First-principles data

gaseous GaMe(NHtBu) (name: (tert-butylamido)(methyl)gallium) was studied in binary-encounter-Bethe (BEB) theory on G0W0 levels//ωB97X-D3(BJ) (remark: not checked against measurements), where its electron energy at the peak of the ionization cross section equals 72 eV.
Within binary-encounter-Bethe (BEB) theory on G0W0 levels//ωB97X-D3(BJ), gaseous CI3 (name: triiodomethyl radical) (remark: not checked against measurements) is found to have an electron energy at the peak of the ionization cross section of 54 eV.
gaseous acnac (name: the neutral radical of the 4-methylamino-3-penten-2-onato ligand) was studied in binary-encounter-Bethe (BEB) theory on G0W0 levels//ωB97X-D3(BJ) (remark: not checked against measurements), where its electron energy at the peak of the ionization cross section equals 78 eV.